Calculations on tetragonal Ti2VRh (space group P4/mmm) with HSE06 yield a density of states within about 0.2 eV of the Fermi level of 0.649 states/eV per atom, a mean Fermi velocity of 4.592 10⁵ m/s, a shear modulus (Hill average) of 78.89 GPa, a Young's modulus (Hill average) of 207.7 GPa, an elastic constant C11 of 273.3 GPa and an elastic constant C12 of 189.7 GPa.